DFT results

compound  system  theory  remark  ⁶⁷Zn quadrupolar coupling constant C_Q [MHz]
low-density amorphous structure of InGaZnO4 at 5.53 grams per cubic centimetre  Zn atom (bonded to 4 O; 2.91 Å from the defect) at interstitial H (charge -1; as H on metal; nearest metals Zn at 1.6 Å, Zn at 1.7 Å, Zn at 2.9 Å, Zn at 3.1 Å and In at 3.3 Å)  HSE06 on r2SCAN geometries  such values missed their lab check; a learned potential made the glass; usually not the lowest form at this charge  22.9